First-principles data

PBE0-D3(BJ) predicts that the gas-phase reaction VI4 → VI3 + I has a d(V-I) to the leaving ligand in the reactant of 2.486 Å, a total Wiberg-Mayer bond order to the leaving ligand of 1.11, a relaxed force constant of the bond that breaks of 178 N/m, a Bader charge of the leaving ligand in the reactant of -0.36 e and an electronic dissociation energy to frozen fragments of 223 kJ mol⁻¹.